Calculated properties

At the HSE06 level, trigonal K2Sr2Si2O7 (space group P-31m) shows a calculated band gap of 6.07 eV.